Calculated properties

Compound, Symmetry, Case, Method, Remark, Result
Nb2CoCu, "I4/mmm, tetragonal", uniaxial [110] strain of -1.5%, PBEsol, -, DOS within ~0.2 eV of EF 0.868 states/eV per atom; total energy per atom referenced to zero strain 2.791 meV atom⁻¹; uniaxial stress (tension positive) -4.367 GPa
Ir7Al, "Fm-3m, cubic", -, M06-SX, -, DOS within ~0.2 eV of EF 0.538 states/eV per atom
TiNi4Al5, "P4/mmm, tetragonal", "under biaxial strain of +2% in the (001) plane, other dimensions fixed", HSE06, -, DOS within ~0.2 eV of EF 0.293 states/eV per atom
Ba2Cu4Sn3Bi, "P-4m2, tetragonal", -, PBEsol, doubtful, DOS within ~0.2 eV of EF 0.537 states/eV per atom
MoMnFeZn, "F-43m, cubic", "biaxial ε∥ = -1.5%, (001) plane", MS2, doubtful, DOS within ~0.2 eV of EF 0.574 states/eV per atom; avg. Fermi velocity vF 2.294 10⁵ m/s; spin polarization near EF -12.10 %; largest single-site spin moment (m_max) 3.090 μ_B; total energy per atom referenced to zero strain 0.742 meV atom⁻¹; average in-plane stress (tensile positive) -0.117 GPa
PdAu3Sn6, P3m1, "-2.4% biaxial strain in the (0001) plane, other dimensions held", PBEsol, "doubtful: the average over energy may be far from the value at the Fermi level itself, and can even change the other way", DOS within ~0.2 eV of EF 0.402 states/eV per atom
ZnRhCo2C, "P4/mmm, tetragonal", -, PBEsol+SOC, -, DOS within ~0.2 eV of EF 0.728 states/eV per atom; largest single-site spin moment (m_max) 0.505 μ_B; largest magnitude of the atomic orbital moment μL 0.011 μ_B
Zr2O, "P42/mnm, tetragonal", -, r2SCAN+SOC, -, DOS within ~0.2 eV of EF 0.461 states/eV per atom
La3Ru2NiSn3, "P-62m, hexagonal", -, SG4, -, DOS within ~0.2 eV of EF 0.634 states/eV per atom
MoNi2Ga, "P4/mmm, tetragonal", -, r²SCAN, -, DOS within ~0.2 eV of EF 0.777 states/eV per atom; avg. Fermi velocity vF 3.918 10⁵ m/s
Nb2AlC MAX phase, -, +3.6% [1-100]/[11-20] shear strain, optPBE-vdW, -, DOS within ~0.2 eV of EF 0.413 states/eV per atom; total energy per atom referenced to zero strain 6.197 meV atom⁻¹; shear stress 3.636 GPa
Y2Pt2Co, "Immm, orthorhombic", 15 GPa, MS1, -, DOS within ~0.2 eV of EF 0.673 states/eV per atom
Ta3Cu2, "I4/mmm, tetragonal", -, r2SCAN+rVV10, -, DOS within ~0.2 eV of EF 0.520 states/eV per atom
NbNi2Al, "P4/mmm, tetragonal", -, HSE12s, -, DOS within ~0.2 eV of EF 0.430 states/eV per atom
CaPdAl2Ge, "I4mm, tetragonal", -, HISS, -, DOS within ~0.2 eV of EF 0.165 states/eV per atom
Hf2ZnAl, "Pmmm, orthorhombic", -, r2SCAN+D3(BJ)-ATM+SOC, -, DOS within ~0.2 eV of EF 0.660 states/eV per atom; avg. Fermi velocity vF 3.522 10⁵ m/s
YPd2Sn2, I4/mmm, -, r²SCAN, -, DOS within ~0.2 eV of EF 0.490 states/eV per atom
Ca4Mn3Zn, "Pmm2, orthorhombic", -, LDA, -, DOS within ~0.2 eV of EF 1.193 states/eV per atom; spin polarization near EF -49.13 %; largest single-site spin moment (m_max) 3.772 μ_B
RbAuF4, "P4/mmm, tetragonal", 2.5 GPa, LDA, -, DOS within ~0.2 eV of EF 0.155 states/eV per atom
Cu2Pt, "P-3m1, trigonal", -, rMS-RPBEl, -, DOS within ~0.2 eV of EF 0.341 states/eV per atom; avg. Fermi velocity vF 8.525 10⁵ m/s
MnB, Cmcm, -0.8% biaxial strain in the (010) plane, vdW-DF2, -, DOS within ~0.2 eV of EF 0.781 states/eV per atom; avg. Fermi velocity vF 2.320 10⁵ m/s; spin polarization near EF 30.98 %; largest single-site spin moment (m_max) 1.515 μ_B
Heusler FeCo2In, -, -, WC, -, DOS within ~0.2 eV of EF 0.388 states/eV per atom; avg. Fermi velocity vF 5.115 10⁵ m/s; spin polarization near EF 9.84 %; largest single-site spin moment (m_max) 2.877 μ_B
TaNbCo4Mo2, P-4m2, +0.5% biaxial strain in the (001) plane, OFR2, -, DOS within ~0.2 eV of EF 1.343 states/eV per atom
CsCl-type PdIn, -, -, WC, -, DOS within ~0.2 eV of EF 0.365 states/eV per atom; avg. Fermi velocity vF 9.630 10⁵ m/s